Simulation summary

## Na2InYIBr5 (P1)
PET-MAD-S 1.6 (machine-learned potential) results
formation enthalpy: -1.8 eV atom⁻¹

## Ti$_{2}$HfC$_{3}$ (Immm)
HISS results
average volume per atom: 11 Å³/atom

## ZnY$_{2}$GeO$_{6}$ (R-3)
r²SCAN+rVV10 results
average volume per atom: 11 Å³/atom

## HfTiO (P3m1)
PBEsol results
remark: without LO-TO splitting
highest optical phonon frequency at Γ: 454 cm⁻¹